Computed values

We ran harmonic transition-state theory on r2SCAN+rVV10//rev-vdW-DF2 on the surface reaction Si(CH3)3_ads → Si(CH3)2_ads + CH3_ads over Pt(111) (remark: the same calculation in rev-vdW-DF2 missed its lab check on barriers) and found that its log10(k_f/s⁻¹) at 200 °C is 9.1, its log10(k_f/s⁻¹) at 300 °C is 9.7, its log10(k_f/s⁻¹) at 400 °C is 10.1 and its log₁₀(k_−1/s⁻¹), reverse step, per site with θ = 1 for each reacting adsorbate, T = 300 °C is 2.8. We ran r2SCAN+rVV10 on bare NbN(100) following hydrogen adsorption, 5.2 × 10¹⁴ cm⁻² H added (lateral cell area of 0.78 nm²) (remark: a rebuilt layer, which a real surface needn't reach) and found that its mean Bader charge before modification of surface N bonded to 2 H of the added atoms is -1.72 e, its mean Bader charge of surface N bonded to 2 added H, after modification is -1.33 e, its mean N–Nb back-bond length before modification, for back bonds that stay intact, surface N bonded to 2 of the added H is 2.210 Å and its mean N–Nb back-bond length after modification, intact back bonds of surface N bonded to 2 added H is 2.247 Å. We ran r2SCAN with HSE06 band edges on a Gd dopant on a Zn site (Gd_Zn) in zinc-blende ZnS (F-43m) (optimal growth conditions for doping, Gd at -3 eV and Zn at 0 eV on a chemical-potential scale where the pure elements are 0) (remark: the guest's 4f shell is frozen; not checked against measurements) and found that its formation energy (charge +1, Fermi level at VBM) is -0.39 eV, its formation energy (charge -1, Fermi level at VBM) is 6.44 eV and its formation energy for E_F in the middle of the band gap is 1.30 eV. When one CO molecule in a-As2Se3 (deepest energy well in a single cell, centered 2.88 Å from the closest atom of the undisturbed matrix, with a closest contact of 3.19 Å between O and Se) is calculated with r2SCAN+rVV10 (remark: not checked against measurements; a learned potential made the glass), the energy of solution from the gas phase (negative if energetically favourable) is -0.16 eV and the ZPE correction to the solution energy is 0.03 eV. When a Zn atom (bonded to 5 O; 3.46 Å from the defect) at an O vacancy with one H 4.1 Å away (charge -1; as H on metal; the missing O was bonded to 2 In and 2 Zn; the metals nearest to the vacant site are Zn at 1.6 Å, In at 1.8 Å, In at 2.5 Å, In at 3.1 Å and Zn at 3.3 Å) in amorphous InZnO_x (In/Zn = 1/1) is calculated with HSE06 on r2SCAN geometries (remark: such values missed their lab check; a learned potential made the glass; metals trap two of the electrons, and in HSE06 such forms are almost never as stable as charge +1), the C_Q(⁶⁷Zn) is -16.0 MHz. We ran DFT-PBEsol on a random distribution of interstitial oxygen in cubic CoSi (P213) (concentration of 3.1 per 100 lattice sites, magnetic moments initialized parallel) and found that its rms displacement u_rms of atoms from their lattice sites is 0.13 Å, its peak principal strain w.r.t. the perfect crystal of equal volume, any cell, error up to 2 percentage points is 0.6 %, its average interstitial–Si coordination number is 2 and its average interstitial–Co coordination number is 2. We ran r2SCAN+rVV10//rev-vdW-DF2 on CH3CHCHCH2(ads) on Ir(100) (remark: the same calculation in rev-vdW-DF2 missed its lab check) and found that its formation energy referenced to gas-phase CH4 and H2 is 1.84 eV. When P at the Σ9 (114)[1-10] symmetric tilt grain boundary in fcc Cu (substituting for Cu 3.0 Å from the boundary plane, one solute atom per 1.08 nm²) is calculated with DFT-r2SCAN (remark: this method missed its lab check), the segregation energy relative to a substitutional site in bulk Cu (negative = favorable segregation) is -0.20 eV. When the band of the bend of CH bonded to two C and two Mo (mixed with the C-C stretch of CH bonded to two C and Mo; the highest in wavenumber of 7 such; one mode per cell) at the reacting site after the step RuCp2 → Ru(C5H5)* + C5H5* on bare Mo(110) surface (lateral cell size 1.1 nm²) is calculated with r2SCAN+rVV10 (remark: not checked against measurements; the product may have lower forms), the I_IR per cell (E ⊥ surface) is 0.0 km/mol. We ran DFT-r2SCAN on an O atom (bonded to 1 In, 1 Ga and 1 Zn; 2.81 Å from the defect) at an O vacancy (charge 0; the missing O was bonded to 2 In and 2 Zn; nearest metals Zn at 1.5 Å, In at 1.9 Å, In at 2.3 Å, Zn at 2.3 Å and Zn at 3.5 Å) in amorphous In-Ga-Zn-O (In:Ga:Zn = 3:1:1) (remark: such values missed their lab check; a learned potential made the glass; it may ionize in a larger cell; the sign means little, as η is near 1) and found that its ¹⁷O quadrupole coupling constant (C_Q) is -2.87 MHz and its quadrupolar asymmetry parameter η_Q is 0.99. When HF2⁻-induced splitting of Ti(OH)3-OTi(OH)3 (TiO2 model cluster) at its Ti–O bond under aqueous conditions (microsolvated with 1 extra explicit H₂O, c(etchant) = 1 mol L⁻¹, new group adds to the metal first) is calculated with r2SCAN-D4/SMD//B3LYP-D4 (remark: this method missed its lab check; the metal has fewer neighbors than in many solids, so may react far more easily than its film; the metal may hold too few waters; with so few waters the barrier may be far off; ωB97M-V's barriers on metals are below measured ones; forms with a further bridge, which can be much lower, were left out), the ΔG‡(25 °C, largest rise from reactants or any earlier minimum) is 48.0 kJ/mol and the log10 of the per-bond transition state theory rate in s⁻¹ at 25 °C in 1 M etchant is 4.4. We ran DFT-r2SCAN on an O atom (bonded to 3 In and 1 Ga; 3.88 Å from the defect) at interstitial H (charge -1; as a hydroxyl; nearest metals Ga at 2.4 Å, In at 2.4 Å, In at 2.5 Å, In at 2.7 Å and In at 3.5 Å) in amorphous In-Ga oxide (In:Ga = 3:1) (remark: not checked against measurements; a learned potential made the glass; metals trap two of the electrons, and in HSE06 such forms are almost never as stable as charge +1; includes a lasting rearrangement of the glass; without the cell's charged background, about 0.2 eV higher per unit of positive charge; with the core hole its sign may differ) and found that its initial-state ΔBE(O 1s) vs. the O mean in the defect-free film is 0.09 eV and its defect-induced initial-state shift in the O 1s binding energy of the same atom is 0.05 eV. We ran HSE06 on r2SCAN geometries on an In atom (bonded to 5 O; 2.70 Å from the defect) at interstitial H (charge -1; as a hydroxyl; nearest metals Zn at 2.1 Å, Zn at 2.3 Å, Zn at 2.4 Å, In at 2.5 Å and In at 2.7 Å) in amorphous In-Ga-Zn-O (In:Ga:Zn = 2:1:3) (remark: such values missed their lab check, which had only other elements; a learned potential made the glass; the structure isn't a minimum in HSE06; metals trap two of the electrons, and in HSE06 such forms are almost never as stable as charge +1; includes a lasting rearrangement of the glass) and found that its ¹¹⁵In nuclear quadrupole coupling constant (C_Q) is 144 MHz. We ran r2SCAN+rVV10 on interstitial niobium within the layer of free-standing single-layer 2H-WS2 (remark: the same atoms are lower as another defect; not checked against measurements) and found that its binding energy of the free neutral atom to the sheet (positive if bound) is 1.61 eV. We ran RPBE on r2SCAN+rVV10 geometries on a shorted capacitor of wurtzite Al0.67Sc0.33N (0001) between W(110) electrodes (8 cation planes thick, ordered alloy with zigzag chains of the rarer cation, bcc W strained to fit the film, abrupt single-domain model, with 1 N added for each outermost cation at its top interface, polarized toward the top interface) (remark: not checked against measurements; includes any change in the interface's reconstruction) and found that its nitrogen addition energy measured from the stoichiometric interface, with an uncorrected N2 reference at 0 K is -1.22 eV per N added. When the band of the N-H stretch of weakly hydrogen-bonded NH bonded to Hf and Si (one mode per cell) at the reacting site before the step N-Hf(NH2)(NEtMe)2* + NH3 → N-Hf(NH2)2(NEtMe)* + HNEtMe (earlier: Hf(NEtMe)4 binds at N-H and loses NEtMe as HNEtMe, then NH3 replaces the grafted group's NEtMe with NH2, releasing HNEtMe) on β-phase Si3N4 (0001) surface with areal densities of 6.0 NH2/nm² and 6.0 NH/nm² (lateral cell size 1.5 nm²) is calculated with DFT-PBEsol (remark: such values missed their lab check in r2SCAN+rVV10), the harmonic normal-mode frequency is 3418 cm^-1.